DFT results

B$_3$PAs$_2$ (Imm2), +1.6% biaxial strain in the (100) plane / PBEsol+D3(BJ) / volume: 13 Å³ per atom